HfTiAsSb in P63mc by HSEsol -> electronic density of states near the Fermi level (within about 0.2 eV) 0.373 states/eV per atom
orthorhombic CrTiTaC3 in Imm2 by SevenNet-0 (machine-learned potential) -> wavenumber of the lowest-lying optical phonon at the Brillouin zone centre (negative if imaginary) 118.1 cm⁻¹
tetragonal V2FePd5 in P-4m2 by DFT (PBEsol) (remark: doubtful) -> density 10.45 g/cc, mean distance to the closest neighbouring atom 2.658 Å, unit-cell edge length a 3.796 Å, c-axis length 7.606 Å, average first-shell bond length around the Pd site 2.770 Å
monoclinic Pb5Sn2S7 in C2/m, under 2 GPa by mTASK -> threshold energy for strong absorption (10 per micrometer) 2.026 eV, optical reflectance for 589 nm light 39.75 %, refractive index at 589 nm 4.319, extinction coefficient at 589 nm 0.620, refractive index at 193 nm 0.982, extinction coefficient at 193 nm 2.145